Computed values

## Cu4Sc3Si2 in P-62m
r2SCAN results
color coordinate L*: 77
CIE 1976 a* coordinate: 0.00
b*: 0.00
colour coordinate C* (CIELAB): 0.00

## TlMg2Li in Fm-3m
r2SCAN results
color coordinate L*: 89
CIE 1976 a* coordinate: -2
b*: -3
colour coordinate C* (CIELAB): 4

## ThPd in Pnma
r2SCAN results
color coordinate L*: 81
CIE 1976 a* coordinate: -2
b*: 14
colour coordinate C* (CIELAB): 14

## In3Ir2Sr4 in C2/m
r2SCAN results
color coordinate L*: 75
CIE 1976 a* coordinate: 4
b*: 5
colour coordinate C* (CIELAB): 6

## Mg4Pd2CuAu in R-3m
r2SCAN results
color coordinate L*: 85
CIE 1976 a* coordinate: 5
b*: -1
colour coordinate C* (CIELAB): 5

## RuZrSi in P-62m
r2SCAN results
color coordinate L*: 78
CIE 1976 a* coordinate: 0.00
b*: 1
colour coordinate C* (CIELAB): 1

## CaSrB12 in P4/mmm
r2SCAN results
color coordinate L*: 62
CIE 1976 a* coordinate: -2
b*: -5
colour coordinate C* (CIELAB): 6

## Ca2MgAgN in P4/mmm
r2SCAN results
color coordinate L*: 60
CIE 1976 a* coordinate: -6
b*: -16
colour coordinate C* (CIELAB): 17